SiMe3Cl adsorbed on bare IrO2(110), coverage 0.83 per nm², intact; r²SCAN+rVV10 (remark: this method missed its lab check; the thin slab distorts; at best metastable, as a reacted form is lower in r2SCAN+rVV10); ΔE_ads (negative means binding) -2.16 eV